DFT results

Task: estimate the PBE+D3(BJ) result for WMoSe4 (space group P-6m2).
Answer: mass per unit volume 8.318 g/cm3, average distance from each atom to its closest neighbor 2.532 angstrom, a-axis lattice constant 3.280 angstrom, c 12.77 angstrom and average Se-site bond length (3 nearest neighbors) 2.532 angstrom

Q: What does rVV10 give for CdGe2SnO5 (space group P3m1)?
A: The mass per unit volume is 5.585 g/cm3, the average distance from each atom to its closest neighbor is 2.133 angstrom and the a-axis lattice constant is 3.361 angstrom.